First-principles data

| Compound | Theory | Remark | Thermochemical threshold energy at 0 K [eV] |
|---|---|---|---|
| gas-phase dissociative electron attachment e⁻ + AlCl2(NHtBu) → AlCl(NHtBu)⁻ + Cl | B2GP-PLYP-D3(BJ)//ωB97X-D3(BJ) | not checked against measurements | 3.40 |
| the gas-phase dissociative electron attachment e⁻ + LaHCl2 → LaCl2 + H⁻ | CCSD(T)//ωB97X-D3(BJ) | not checked against measurements | 2.18 |
| ZrH⁺ formation from gas-phase ZrHCl (e⁻ + ZrHCl → ZrH⁺ + Cl + 2e⁻) | PBE0-D3(BJ)//ωB97X-D3(BJ) | not checked against measurements | 11.81 |
| dissociative electron capture by gaseous RuCl₃(NH₂) to give RuCl₂(NH₂) + Cl⁻ | CCSD(T)//ωB97X-D3(BJ) | not checked against measurements; some of this molecule's thresholds have a large triples correction | -0.84 |
| the gas-phase dissociative ionization e⁻ + InCl(NEtMe) → In(NEtMe)⁺ + Cl + 2 e⁻ | PBE0-D3(BJ)//ωB97X-D3(BJ) | not checked against measurements | 9.22 |
| gas-phase ion-pair formation e⁻ + RuCpEt(CO) → RuCpEt⁻ + CO⁺ + e⁻ | r2SCAN-D4//ωB97X-D3(BJ) | not checked against measurements | 15.91 |
| dissociative electron capture by gaseous MoOFCl to give MoFCl + O⁻ | r2SCAN-D4//ωB97X-D3(BJ) | not checked against measurements | 5.35 |
| electron-induced loss of a singly charged hydrogen cation from gas-phase BH₂(PH₃) leaving neutral BH(PH₃) and 2 free electrons | r2SCAN-D4//ωB97X-D3(BJ) | not checked against measurements | 17.63 |
| gas-phase dissociative electron attachment e⁻ + Se(NH2)(NEtMe) → Se(NEtMe) + NH2⁻ | CCSD(T)//ωB97X-D3(BJ) | not checked against measurements | 1.51 |
| gas-phase ion-pair dissociation e⁻ + AlH₂(NiPr₂) → AlH(NiPr₂)⁺ + H⁻ + e⁻ | PBE0-D3(BJ)//ωB97X-D3(BJ) | not checked against measurements | 8.70 |
| the gas-phase ion-pair formation e⁻ + Bi(vinyl)3 → Bi(vinyl)2⁺ + C2H3⁻ + e⁻ | B2GP-PLYP-D3(BJ)//ωB97X-D3(BJ) | not checked against measurements | 8.72 |
| gas-phase DEA reaction SiOCl + e⁻ → SiO⁻ + Cl | B2GP-PLYP-D3(BJ)//ωB97X-D3(BJ) | not checked against measurements | 1.77 |
| gas-phase dissociative ionization e⁻ + GeMe3(SiCl3) → GeMe2(SiCl3) + CH3⁺ + 2 e⁻ | r2SCAN-D4//ωB97X-D3(BJ) | not checked against measurements | 13.21 |
| gas-phase ion-pair formation e⁻ + Zr(NH2)(NMe2)2 → Zr(NH2)(NMe2)⁺ + NMe2⁻ + e⁻ | ωB97M-V//ωB97X-D3(BJ) | not checked against measurements | 9.13 |
| gas-phase dissociative electron attachment e⁻ + InMe(PH3) → In(PH3)⁻ + CH3 | ωB97M-V//ωB97X-D3(BJ) | not checked against measurements | 2.05 |
| gas-phase dissociative ionization e⁻ + BMe(OtBu) → BMe⁺ + OtBu + 2 e⁻ | B2GP-PLYP-D3(BJ)//ωB97X-D3(BJ) | not checked against measurements | 13.47 |